We ran DFT-HSE06 on Pb2TeS in P4/mmm (remark: doubtful: it includes the strain energy of another functional's geometry) and found that its formation energy referenced to the Fm-3m phases of PbTe and PbS is 92.98 meV/atom.